orthorhombic ordered Mo0.5W1.5Ru5Cu in No. 44 was studied in DFT-PBEsol, where its polycrystalline longitudinal sound velocity equals 6.199 km/s, its polycrystalline transverse sound velocity equals 3.365 km/s and its Debye temperature from elastic wave velocities equals 467.9 K.
monoclinic AlMo3PtTiW2 in No. 6 was studied in DFT-PBEsol, where its polycrystalline longitudinal sound velocity equals 5.604 km/s, its polycrystalline transverse sound velocity equals 2.935 km/s and its Debye temperature from elastic wave velocities equals 394.4 K.
Within DFT-PBEsol, BeZnCuGaS4 in I-4 is found to have a polycrystalline longitudinal sound velocity of 5.996 km/s, a polycrystalline transverse sound velocity of 3.248 km/s and a Debye temperature from elastic wave velocities of 416.6 K.
Within DFT-PBEsol, antifluorite dimagnesium germanide is found to have a polycrystalline longitudinal sound velocity of 5.940 km/s, a polycrystalline transverse sound velocity of 3.696 km/s and a Debye temperature from elastic wave velocities of 436.7 K. Experiment gives Mg2Ge (Fm-3m) a Debye temperature of 488 K.
Within DFT-PBEsol, orthorhombic ferric antimonate (FeSbO4) in No. 65 (remark: doubtful: it relaxed to a cell whose proportions differ from the given one's by over 8%) is found to have a polycrystalline longitudinal sound velocity of 6.962 km/s, a polycrystalline transverse sound velocity of 3.762 km/s and a Debye temperature from elastic wave velocities of 559.6 K.
Within DFT-r2SCAN, Sc3AlSe4Te2 in C2 is found to have a polycrystalline longitudinal sound velocity of 4.314 km/s, a polycrystalline transverse sound velocity of 2.485 km/s and a Debye temperature from elastic wave velocities of 275.9 K.
tetragonal AlIrRhW in No. 139 was studied in DFT-HSE06, where its polycrystalline longitudinal sound velocity equals 5.897 km/s, its polycrystalline transverse sound velocity equals 3.403 km/s and its Debye temperature from elastic wave velocities equals 468.3 K.
Within DFT-PBEsol, monoclinic Co2FeNi2Pt5 in No. 10 is found to have a polycrystalline longitudinal sound velocity of 4.973 km/s, a polycrystalline transverse sound velocity of 2.653 km/s and a Debye temperature from elastic wave velocities of 375.1 K.
Within DFT-HSE06, MgAgAs-type GePtTi is found to have a polycrystalline longitudinal sound velocity of 5.187 km/s, a polycrystalline transverse sound velocity of 2.683 km/s and a Debye temperature from elastic wave velocities of 345.2 K.
Within PET-MAD-S 1.6 (machine-learned potential), monoclinic Al4GaInP3Sb3 in No. 6 is found to have a polycrystalline longitudinal sound velocity of 5.101 km/s, a polycrystalline transverse sound velocity of 2.882 km/s and a Debye temperature from elastic wave velocities of 324.6 K.
monoclinic CLa2NNi4Sb2 in No. 12 was studied in DFT-PBEsol, where its polycrystalline longitudinal sound velocity equals 4.818 km/s, its polycrystalline transverse sound velocity equals 2.429 km/s and its Debye temperature from elastic wave velocities equals 321.0 K.
Within DFT-PBEsol, orthorhombic Au4LiPd2 in No. 71 is found to have a polycrystalline longitudinal sound velocity of 3.659 km/s, a polycrystalline transverse sound velocity of 1.604 km/s and a Debye temperature from elastic wave velocities of 215.4 K.
Within DFT-r2SCAN, zinc-blende indium monoantimonide is found to have a polycrystalline longitudinal sound velocity of 3.587 km/s, a polycrystalline transverse sound velocity of 1.976 km/s and a Debye temperature from elastic wave velocities of 200.0 K. When it is measured, the longitudinal speed of sound is 3.4 km/s, the transverse speed of sound is 1.91 km/s (293 K) and the Debye temperature is 207 K.
Within PET-OMAD-S+D3(BJ) (machine-learned potential), orthorhombic ordered In0.75Al0.25Sb0.625P0.125As0.25 in No. 44 is found to have a polycrystalline longitudinal sound velocity of 3.879 km/s, a polycrystalline transverse sound velocity of 2.000 km/s and a Debye temperature from elastic wave velocities of 216.4 K.
Within HSE03+SOC, monoclinic ordered CuBSTe0.5Se0.5 in No. 5 is found to have a polycrystalline longitudinal sound velocity of 5.478 km/s, a polycrystalline transverse sound velocity of 3.073 km/s and a Debye temperature from elastic wave velocities of 398.9 K.
Within DFT-PBEsol, cubic F6KLiRhTl in No. 216 is found to have a polycrystalline longitudinal sound velocity of 3.757 km/s, a polycrystalline transverse sound velocity of 1.921 km/s and a Debye temperature from elastic wave velocities of 269.7 K.